{"formula": "SbNO", "sg": "P21/c", "xc": "DFT-PBEsol", "mean distance from the Sb site to its 7 nearest neighbours [Å]": 2.226}